{"compound": "ferroelectric orthorhombic HfO₂", "system": "La substitutional on Hf complexed with a Ta substitutional on Hf, global-minimum configuration found for each charge state", "method": "r²SCAN", "remark": "not checked against measurements", "ΔV_rel (q = -1, E_F = E_V) [Å^3]": 13.3, "relaxation volume at charge -1, Fermi level at the bottom of the conduction band [Å^3]": 11.5}
{"compound": "α-Al2O3", "space_group": "R-3c", "system": "Ca on Al's site next to Si on Al's site, in its lowest form at each charge", "method": "r²SCAN", "remark": "not checked against measurements", "Ω_rel at q = 0 [Å^3]": 8.6, "dE_f/dε for biaxial strain in the (001) plane, tension positive, q = 0 [meV/%]": -285, "strain derivative of the defect formation energy under uniaxial tension along [100], charge state 0 [meV/%]": -101}